[HSE06] KAlTe2 (I4/mcm): calculated band gap = 2.44 eV